First-principles data

Crystal, Space group, Case, Theory, Result
hexagonal ZrSn2, "P6422, no. 181", -, MACE-MPA-0 (machine-learned potential), B0 90 GPa
FeAu2In, Pmmm, -1.5% uniaxial strain along [100], BEEF-vdW, net magnetic moment μ 0.00 μB per atom
MgHgTe2, Pmn21, -1.5% uniaxial strain along [010], GGA-PBEsol, me* 0.07 m_0
HfGe, P63/mmc, -, r²SCAN, crystal density 10.09 g/cm³; avg. NN distance rNN 2.746 Å; unit-cell parameter a 3.803 Å; c lattice constant 6.596 Å; average distance from the Hf site to its 6 nearest neighbors 2.746 Å